Simulation summary

When Bi substituting for Te (site 5 of 6) in HfMo3Se2Te6 [P3m1] (1 in 24) is calculated with r2SCAN meta-GGA (remark: doubtful: it includes the strain energy of another functional's geometry), the substitution energy is 1.57 eV. When Pb substituting for Al in Fe2AlB2 [P4/mbm] (1 in 6) is calculated with mBEEF (remark: doubtful: it includes the strain energy of another functional's geometry), the substitution energy is 5.62 eV. When nitrogen at the boron position (NB) in Mg2Sc2Ir4B [I4/mmm, No. 139] (1 in every 4 substituted) is calculated with DFT-LDA (remark: doubtful: it includes the strain energy of another functional's geometry), the substitution energy is 0.82 eV. We ran DFT (PBEsol) on gallium at the niobium position (GaNb) in rhombohedral perovskite KNbO3 (1 in every 9 substituted) and found that its substitution energy is 7.13 eV. When As substituting for Te (next to 1 Ag, 1 Cu and 2 In) in Ag3CuIn4Te8 [P-4] (1 in 16) is calculated with r2SCAN meta-GGA, the substitution energy is 0.95 eV. When Sb substituting for Si in Sn2GeSi [P-6m2] (1 in 8) is calculated with optB86b-vdW (remark: doubtful: it includes the strain energy of another functional's geometry), the substitution energy is 0.27 eV. We ran HSE06+D3(BJ) on In substituting for Cd in Cd2SnBr6 [C2/m] (1 in 8) and found that its substitution energy is 1.04 eV. We ran r2SCAN+SOC on Mo substituting for Nb in TiNbCN [I41md] (1 in 8) (remark: doubtful: it includes the strain energy of another functional's geometry) and found that its substitution energy is 1.66 eV. We ran DFT (PBEsol) on manganese at the titanium position (MnTi) (site 2 of 2) in Ti3CrN4 [Pmmm, No. 47] (1 in every 12 substituted) and found that its substitution energy is 3.17 eV. We ran r2SCAN meta-GGA on Fe substituting for Ru in RuCuO4 [Pnc2] (1 in 4) (remark: doubtful: the cells may be in different spin or electronic states, so their differences needn't come from the stated change) and found that its substitution energy is -0.38 eV. We ran TM on Hg substituting for Ga in L12 Fe3Ga [Pm-3m] (1 in 8) (remark: doubtful: it includes the strain energy of another functional's geometry) and found that its substitution energy is 7.93 eV. When tellurium at the sulfur position (TeS) (site 2 of 2) in Hf5S4Se6 [P-1, No. 2] (1 in every 8 substituted) is calculated with r2SCAN+D3(BJ), the substitution energy is 1.50 eV. We ran PET-OMat-S (machine-learned potential) on As substituting for Nb in beta-Nb2C [P-31m] (1 in 18) and found that its substitution energy is 3.10 eV. When sulfur at the chlorine position (SCl) (3-fold site) in α-Y2NCl3 (1 in every 12 substituted) is calculated with r2SCAN meta-GGA, the substitution energy is 2.85 eV. We ran vdW-DF-C09 on zinc at the silver position (ZnAg) (site 3 of 4) in Au5Ag4In6 [Cm, No. 8] (1 in every 12 substituted) (remark: doubtful: it includes the strain energy of another functional's geometry) and found that its substitution energy is -0.39 eV. We ran vdW-DF3-opt1 on tantalum at the strontium position (TaSr) in perovskite SrGeO3 (1 in every 8 substituted) (remark: doubtful: it includes the strain energy of another functional's geometry) and found that its substitution energy is 3.19 eV. We ran DFT (PBEsol) on bromine at the selenium position (BrSe) (4-fold site) in Chevrel-phase LaMo6Se8 (1 in every 16 substituted) and found that its substitution energy is 0.28 eV. We ran DFT (PBEsol) on mercury at the cadmium position (HgCd) in wurtz-stannite Cu2CdSnS4 (1 in every 4 substituted) and found that its substitution energy is 0.84 eV. We ran DFT-LDA on tellurium at the phosphorus position (TeP) in YNiP2 [I-4m2, No. 119] (1 in every 18 substituted) (remark: doubtful: it includes the strain energy of another functional's geometry) and found that its substitution energy is 1.28 eV. We ran DFT-LDA on platinum at the copper position (PtCu) (site 3 of 4) in Mg3Cu8Zn [Cm, No. 8] (1 in every 24 substituted) (remark: doubtful: it includes the strain energy of another functional's geometry) and found that its substitution energy is -1.00 eV. When scandium at the copper position (ScCu) in CuInTe2 [I-42d, No. 122] (1 in every 8 substituted) is calculated with r2SCAN+D3(BJ)-ATM (remark: doubtful), the substitution energy is -0.62 eV. When arsenic at the germanium position (AsGe) in BaIrGe [P4/nmm, No. 129] (1 in every 16 substituted) is calculated with PET-MAD-S 1.6 (machine-learned potential), the substitution energy is -0.19 eV. We ran r2SCAN+D3(BJ)-ATM on ruthenium at the cadmium position (RuCd) in chalcopyrite CdSiP2 (1 in every 8 substituted) and found that its substitution energy is 1.35 eV. When Ag substituting for Cu (next to 8 Al and 2 Ru) in RuIrCu2Al8 [P422] (1 in 8) is calculated with HSE06 hybrid DFT, the substitution energy is 0.99 eV.